Calculated properties

Task: estimate the r2SCAN+rVV10 result for the orthorhombic Mg2SiO4(010)/SiO2(001) (P4_12_12) interface.
Answer: shortest nearest-neighbor distance across the interface 1.62 Å

Task: estimate the r2SCAN+rVV10 result for the trigonal TiTe2(0001)/rhombohedral NaBiO3(0001) interface.
Answer: shortest nearest-neighbor distance across the interface 3.02 Å and interface dipole Δ 0.631 eV

Task: estimate the r2SCAN+rVV10 result for the bcc Mo(110)/rhombohedral Al2O3(0001) interface, lattice match 3.
Answer: shortest nearest-neighbor distance across the interface 2.47 Å and interface dipole Δ 0.726 eV

Task: estimate the r2SCAN+rVV10 result for the orthorhombic CrB(111)/cubic ZnS(110) interface.
Answer: shortest nearest-neighbor distance across the interface 1.87 Å and interface dipole Δ 0.816 eV

Task: estimate the r2SCAN+rVV10 result for the bcc Mo(110)/tetragonal ScPO4(110) interface.
Answer: shortest nearest-neighbor distance across the interface 2.16 Å and interface dipole Δ 0.303 eV

Task: estimate the r2SCAN+rVV10 result for P63/mmc Ta2AlC(0001) on P63mc AlN(10-10), fit 4.
Answer: shortest nearest-neighbor distance across the interface 2.17 Å and interface dipole Δ 1.56 eV

Q: What does r2SCAN+rVV10 give for the 6H SiC(0001)B/orthorhombic AlGaN2(010) [wurtzite (10-10)] interface, lattice match 2?
A: The shortest nearest-neighbor distance across the interface is 1.63 Å.

Task: estimate the r2SCAN+rVV10 result for the cubic YZn(111)/cubic CaF2(111) interface.
Answer: shortest nearest-neighbor distance across the interface 2.23 Å and interface dipole Δ 0.610 eV

Q: What does r2SCAN+rVV10 give for the orthorhombic Hf3AlN(010)/cubic KCl(100) interface?
A: The shortest nearest-neighbor distance across the interface is 2.82 Å and the interface dipole Δ is 3.16 eV.

Q: What does r2SCAN+rVV10 give for the cubic Nb3Sn(100)/TiO2(112) (I4_1/amd) interface?
A: The shortest nearest-neighbor distance across the interface is 2.08 Å and the interface dipole Δ is -1.62 eV.

Q: What does r2SCAN+rVV10 give for the hexagonal AlN(10-10)/SiO2(001) (P4_12_12) interface?
A: The shortest nearest-neighbor distance across the interface is 1.77 Å.

Task: estimate the r2SCAN+rVV10 result for the trigonal TiTe2(0001)/cubic CsH(100) interface.
Answer: shortest nearest-neighbor distance across the interface 3.90 Å and interface dipole Δ 1.79 eV

Task: estimate the r2SCAN+rVV10 result for the hexagonal AlB2(10-12)/trirutile MgSb2O6(001) interface.
Answer: shortest nearest-neighbor distance across the interface 1.76 Å and interface dipole Δ -1.24 eV

Q: What does r2SCAN+rVV10 give for the orthorhombic Cu2GeTe3(121)/hexagonal Na3Sb(10-10) interface?
A: The shortest nearest-neighbor distance across the interface is 2.82 Å and the interface dipole Δ is 2.20 eV.

Task: estimate the r2SCAN+rVV10 result for R-3c LaAlO3(10-14) on R3c BiAlO3(11-20).
Answer: shortest nearest-neighbor distance across the interface 1.87 Å

Q: What does r2SCAN+rVV10 give for the body-centered tetragonal In(001)/cubic SrO(100) interface?
A: The shortest nearest-neighbor distance across the interface is 2.48 Å and the interface dipole Δ is 2.30 eV.